Simulation summary

With PBEsol ΔSCF on r2SCAN+rVV10 geometries, we obtain for a C atom (bonded to 3 H and Pt; one of 2 alike) of intact adsorbed Pt(MeCp)Me3 on bare TiSi2 (001) substrate (C54 phase) (adsorbate coverage of 0.64 per nm²) (remark: its lab check passed, but had no case like this; the thin slab distorts; the surface is metastable, as it has a lower form; partly dissociated, with a bond stretched by over 18%; at best metastable, as a reacted form is lower) a C 1s binding energy (referenced to the Fermi level, calibrated to one measured line) of 283.36 eV.
Calculations on an In atom (bonded to 5 O; to 6 O without the defect; 4.00 Å from the defect) at interstitial H (charge -1; as H on metal; nearest metals Zn at 1.6 Å, Zn at 1.8 Å, Zn at 2.3 Å, Zn at 3.1 Å and In at 3.3 Å) in amorphous In-Zn oxide (In:Zn = 1:2) with HSE06 on r2SCAN geometries (remark: such values missed their lab check, which had only other elements; a learned potential made the glass; usually not the lowest form at this charge; includes a lasting rearrangement of the glass) yield a ¹¹⁵In nuclear quadrupole coupling constant (C_Q) of 184 MHz.
With PBEsol, we obtain for polar orthorhombic (Pca21) Hf0.5Zr0.5O2 with Sn on 6.25% of the cation sites and uncompensated vacancies on 3.12% of the O sites (stress-free, one quasi-random Hf15Zr15Sn2O62 cell, uniform polarization reversal through the tetragonal structure) (remark: not checked against measurements; the tetragonal structure is distorted) a polarisation switching barrier of 62.3 meV per formula unit, an energy offset of the reversed-polarization state from the starting state, without dopant migration of 56.6 meV per formula unit and a ferroelectric polarization Ps along c, half of the total reversal 2P_s of 44.8 μC cm⁻².
With r2SCAN+rVV10, we obtain for clean beta-phase Mo2N(001) substrate after RuO4 adsorption (coverage 0.69 × 10¹⁴ cm⁻², molecular state) (remark: partly dissociated, with a bond stretched by over 18%; the surface is metastable, as it has a lower form) a shortest O_ads–Mo_surf bond distance of 1.81 Å and a largest change in ruthenium-oxygen bond length on adsorption of 0.317 Å.
Calculations on the complex formed by N in an interstitial position and substitutional N (N_{i}–N_{Si}) in Si (charge 0, atom: Si with 2 N at 1.77 Å and 2 Si at 2.50 Å, part of the defect) with PBEsol ΔSCF on r2SCAN geometries (remark: such values missed their lab check; one k-point can split like atoms by about 0.3 eV; the frozen core may make Si's shifts 10 to 20% too large) yield a binding-energy shift of the Si 2p photoemission peak from its position in the defect-free material of 1.22 eV.
Calculations on the etch step (*O)3Si(OH) + HF(g) → (*O)3SiF + H2O(g) (HF replacing OH, with a neighbouring group of the surface as the proton's relay) on amorphous SiO2 (4.1 OH/nm²) (1.45 nm² cell, Si site starting with 1.59, 1.61, 1.64 and 1.65 Å bonds to O) with ωB97M-V//r2SCAN+rVV10 (remark: r2SCAN+rVV10 missed its lab check on barriers; one patch of a glass that a learned potential made; one site of one small amorphous model; the surface is metastable, as it has a lower form) yield an activation barrier relative to the adsorbed state of 0.77 eV, an apparent activation barrier relative to the separated reactants of 0.07 eV and a reverse activation energy from an intermediate of 0.54 eV.
Calculations on the gas-phase reaction AuMe(C2Me2) → AuMe + butyne (C2Me2: 2-butyne, butyne: 2-butyne) with a collision-limit estimate on PBE0-D3(BJ) (remark: not checked against measurements) yield a maximum possible log10 k∞ at 200 °C, k∞ in s⁻¹ of 3.6, a maximum possible log10 k∞ at 300 °C, k∞ in s⁻¹ of 5.9 and a maximum possible log10 k∞ at 400 °C, k∞ in s⁻¹ of 7.4.
With rev-vdW-DF2, we obtain for an adlayer of NH3 on N-terminated ε-TaN(10-11) (1.12 nm² cell) a work function at an adsorbate density of 5.4 nm⁻² of 2.01 eV and a mean net charge per adsorbate from Bader analysis, coverage 5.4 per nm² of -0.05 e.
With transition-state theory on rev-vdW-DF2//r2SCAN+rVV10 (no better than guessing on published processes), we obtain for the initial uptake of HfCl4 after the inhibitor trimethoxy(propyl)silane (100 Pa; a full layer wherever it stays) on bare W(110) surface versus an amorphous Si3N4 surface with 4.3 NH2 per nm² and 4.3 NH per nm² (p_precursor = 10 Pa) (remark: this method missed its lab check on sticking probabilities; first steps on ideal surfaces, not a film's selectivity; one patch of a glass that a learned potential made; the slab has a lower form; this approach missed its lab check on selectivity) a log10 of the uptake selectivity for W(110) over Si3N4 (ratio of rates) at 150 °C of 0.0.
Calculations on Zn in an interstitial position (Zn_{i}) in GaP (charge state +2, free-carrier scattering neglected) with HSE06 (partly with r2SCAN force constants) + T-matrix and Boltzmann transport (remark: the same calculation in r2SCAN missed its lab check on dopants that give free carriers; the defect's scattering is probably a little low) yield a lattice thermal conductivity (LTC) with 1 × 10^17 defects/cm^3 at T = 300 K of 113 W/(m·K), a lattice thermal conductivity at 300 K for a defect concentration of 1 × 10¹⁸ cm⁻³ of 108 W/(m·K), a lattice heat conductivity for 1 × 10¹⁹ defects per cubic centimeter at 300 K of 82.7 W/(m·K), a lattice heat conductivity for 1 × 10²⁰ defects per cubic centimetre at 300 K of 41.7 W/(m·K) and a phonon thermal conductivity at 300 K and a defect density of 1 × 10²¹ cm⁻³ of 18.3 W/(m·K).
Calculations on the reactant complex of the gas-phase protolysis Si(CH3)3(N(CH3)2) + HCl → SiCl(CH3)3 + HN(CH3)2 (in the singlet electronic state) with PW6B95-D3(BJ)//ωB97X-D3(BJ) (remark: not checked against measurements) yield a relative enthalpy at 298 K (vs. separated reactants) of -46.1 kJ mol⁻¹.
Calculations on the aqueous cleavage of the Si-H bond of Si(SiH3)3-H (a cluster model of silicon) by water (helped by F⁻) (explicit solvation by 3 further H2O, 1 mol dm⁻³ etchant, by an associative mechanism) with ωB97M-V/SMD//B3LYP-D4 (remark: this method missed its lab check) yield an electronic energy change on forming the reactant complex from the isolated reactants of -34.8 kJ mol⁻¹, a relative electronic energy of TS1 (Si–O formation and 2 H transfers, separated reactants taken as zero) of 74.3 kJ mol⁻¹, a relative electronic energy of the adduct intermediate (separated reactants set to zero) of 56.0 kJ mol⁻¹, an E_elec of the Si–H cleavage/H-transfer transition state TS2 relative to the sum of the isolated reactant energies of 79.3 kJ mol⁻¹ and an electronic energy of the exit-channel complex relative to the separated-reactant asymptote of -47.9 kJ mol⁻¹.
With HSE06 on r2SCAN geometries, we obtain for a Ga atom (bonded to 6 O; to 5 O without the defect; 2.75 Å from the defect) at interstitial H (charge +1; as a hydroxyl; nearest metals Ga at 2.5 Å, Zn at 2.5 Å, Zn at 2.7 Å, Ga at 2.8 Å and Ga at 3.0 Å) in am-InGaZnO4 (remark: such values missed their lab check; a learned potential made the glass; includes a lasting rearrangement of the glass) a ⁷¹Ga NMR quadrupolar coupling parameter C_Q of 19.2 MHz.
Calculations on Ti(C2H4)F3 adsorbed on Al-terminated Al3Ti(110) with rev-vdW-DF2 yield a shortest bond from adsorbate Ti to surface Ti of 2.65 Å, a smallest bond length between Ti of the adsorbate and Al of the surface of 2.73 Å, a smallest bond length between C of the adsorbate and Al of the surface of 2.07 Å, a smallest bond length between F of the adsorbate and Al of the surface of 1.85 Å, a length of the Ti–C bond in the adsorbed state of 2.33 Å and an internal C-C bond length of the adsorbate of 1.53 Å.
Calculations on a stack of SiO2 on the polar faces of 4H-SiC (model 2) (interface 1, the Si face, (0001), of 4H-SiC against SiO2) with TASK (remark: one small model of the interface; the same calculation in HSE06 missed its lab check) yield a valence band offset (VBM of 4H-SiC less that of amorphous SiO2) of 2.03 eV and a conduction band offset (CBM of amorphous SiO2 less that of 4H-SiC) of 3.51 eV.
Calculations on the reaction RuHCl2(g) → RuCl2(g) + H(g) with ωB97M-V//ωB97X-D3(BJ) (remark: not checked against measurements) yield a dissociation energy at 0 K of 2.25 eV.
Calculations on V on Si's site in 4H-SiC [P63mc] (4H polytype, quasi-cubic (k) Si site, charge -1, 2 unpaired electrons, no free-carrier scattering, averaged over directions) with HSE06 (partly with r2SCAN force constants) + T-matrix and Boltzmann transport (remark: the same calculation in r2SCAN missed its lab check on dopants that give free carriers; the defect's scattering is probably a little low; leaves out scattering by the defect's spin or reorientation; from a small supercell, whose images affect the defect strongly) yield a lattice thermal conductivity (LTC) with 1 × 10^17 defects/cm^3 at T = 300 K of 470 W/(m·K), a lattice thermal conductivity at 300 K for a defect concentration of 1 × 10¹⁸ cm⁻³ of 457 W/(m·K), a lattice heat conductivity for 1 × 10¹⁹ defects per cubic centimeter at 300 K of 385 W/(m·K), a lattice heat conductivity for 1 × 10²⁰ defects per cubic centimetre at 300 K of 234 W/(m·K) and a phonon thermal conductivity at 300 K and a defect density of 1 × 10²¹ cm⁻³ of 106 W/(m·K).
With PBEsol ΔSCF on r2SCAN+rVV10 geometries, we obtain for an O atom (in OS; bonded to S, and to Ru of the surface) of reacted SOCl2 (split into OS (on Ru) and 2 × Cl (on Ru)) on Ru(0001) (clean surface) (adsorbate coverage of 0.99 per nm²) (remark: not checked against measurements; other products may be lower) an O 1s binding energy shift relative to O bonded to S in gas-phase SOCl2 (work function of the adsorbate-free surface added) of -4.02 eV.
Calculations on the etch step CH3F(g) → CH3 (on 1 N) + F (on 1 Al) (CH3F breaking its C-F bond) on bare AlN(10-10) slab (0.93 nm² supercell) with HSE06-D3(BJ)//r2SCAN+rVV10 yield a theoretical gap between the highest occupied and lowest unoccupied levels of the thin slab before reaction, including surface states of 3.89 eV, an E_HOMO − E_vac of the slab before reaction of -6.34 eV, a lowest unoccupied level of the slab relative to the vacuum level before reaction of -2.45 eV, a theoretical band gap of the thin slab at the transition state, including surface states of 2.40 eV and a theoretical thin-slab energy gap with the products still on the surface, taking surface states into account of 3.78 eV.
With PBE0-D3(BJ)/SMD//B3LYP-D4, we obtain for F⁻ attack on an AlF2(H2O)-OAl(OH)2(H2O) cluster representing Al2O3 with Al–O bond rupture in aqueous medium (pathway with the entering group first bound to the metal, at 1 M etchant with 3 more explicit waters) (remark: this method missed its lab check; the metal has fewer neighbors than in many solids, so may react far more easily than its film; the metal may hold too few waters; ωB97M-V's barriers on metals are below measured ones; forms with a further bridge, which can be much lower, were left out) a Δ‡G at 25 °C (greatest increase from the reactants or any preceding local minimum) of 34.3 kJ mol⁻¹ and a lg(k/s⁻¹) per bond from Eyring theory at 25 °C and c(etchant) = 1 mol/L of 6.8.
With LDA, we obtain for wurtzite-structure Al0.67Sc0.33N containing 2.08 at.% calcium and 2.08 at.% hafnium relative to total cations (fully relaxed Al30Sc16HfCaN48 supercell, one special quasi-random structure) a static dielectric constant perpendicular to c at fixed strain of 9.99 and an ε33^S (static) of 14.31.
Calculations on a Si dangling bond (backed by two Si and one Ge) with added H near the interface of HfO2/SiO2 on Si0.5Ge0.5(001) strained to Si (d = 0.6 Å from interface 4 into Si0.5Ge0.5, lower Si0.5Ge0.5(001)/SiO2 interface) with r2SCAN (remark: one site in one model; a lower structure may be missing; includes a wider rearrangement of the stack; the same calculation in HSE06 missed its lab check) yield a binding energy (positive if bound) relative to interstitial H 6.7 Å into the Si0.5Ge0.5 (Fermi level at the VBM of Si0.5Ge0.5) of 2.37 eV.
Calculations on Rh on Ga's site in wurtzite GaN [P63mc] (net spin 2 μB at charge 0 and 3 μB at charge -1) with DD-r2SCAN yield a (0/1−) CTL above the VBM of 2.14 eV and a (0/1−) CTL below the CBM of 1.55 eV.
Calculations on the gas-phase reaction Pt(iPr-amd)2 + H2O → Pt(OH)(iPr-amd) + HiPr-amd (iPr-amd: N,N'-diisopropylacetamidinato) with ωB97M-V//PBE0-D3(BJ) (remark: not checked against measurements; the saddle lies below the separated products; the barrier from the reactants' complex may be much higher) yield an enthalpy of activation, ΔH‡, at T = 298 K for a single step, with separated reactants as the zero of enthalpy of 64.8 kJ mol⁻¹, an apparent Gibbs free energy barrier of the single step at 298 K and 1 bar, relative to infinitely separated reactants of 112 kJ mol⁻¹, an apparent Gibbs free energy barrier of the single step at 500 K and 1 bar, relative to infinitely separated reactants of 145 kJ mol⁻¹ and an apparent Gibbs free energy barrier of the single step at 700 K and 1 bar, relative to infinitely separated reactants of 179 kJ mol⁻¹.